DFT results

## rhombohedral EuNi₁₂B₆ (R-3m, no. 166)
r²SCAN+U results
site-averaged Eu spin moment (incl. induced contributions): 7.06 Bohr magnetons

## trigonal SrZrRuO₆ (P-31c, no. 163)
r²SCAN results
site-averaged Ru spin moment (incl. induced contributions): 1.98 Bohr magnetons

## triclinic RbOs₂O₈ (P-1, no. 2)
r²SCAN results
site-averaged Os spin moment (incl. induced contributions): 0.49 Bohr magnetons

## cubic perovskite CsMnCl₃
r²SCAN+U+rVV10 results
site-averaged Mn spin moment (incl. induced contributions): 5 Bohr magnetons

## hexagonal Co₃SnO₈ (P6₃mc, no. 186)
r²SCAN+U results
site-averaged Co spin moment (incl. induced contributions): 1 Bohr magnetons

## monoclinic Sr₂MnWO₆ (C2/m, no. 12)
r²SCAN+U results
site-averaged Mn spin moment (incl. induced contributions): 5 Bohr magnetons

## tetragonal TiFeAl₅ (P4/mmm, no. 123)
r²SCAN results
site-averaged Fe spin moment (incl. induced contributions): 1 Bohr magnetons

## orthorhombic NaVF₃ (Pnma, no. 62)
r²SCAN+U results
site-averaged V spin moment (incl. induced contributions): 3 Bohr magnetons